GaS, sheet, on the lattice of GaSe
functional: DFT (LDA)
computed band-gap energy: 1.45 eV

AlB₅N₄P₂ [Cm, #8]
functional: GFN1-xTB (tight binding)
computed band-gap energy: 0.29 eV